{"compound": "Cu2ZnGeTeS3", "space_group": "Cm", "system": "(010) surface", "method": "r2SCAN+rVV10", "E_surf [J m-2]": 0.67}
{"compound": "BaAu₂SiSe₄", "space_group": "I222", "method": "hybrid DFT (HSE06)", "calculated smallest valence-to-conduction band separation at the same k-point [eV]": 1.54, "calculated band gap with SOC [eV]": 1.31}
{"compound": "PbAl₂S₄", "space_group": "Cccm", "system": "(010) surface plane", "method": "DFT (r2SCAN)", "ionization potential (IP) [eV]": 5.80}
{"compound": "BaVTeO₆", "space_group": "P-31c", "method": "DFT (r2SCAN)", "formation energy from the elements [eV per atom]": -2.23}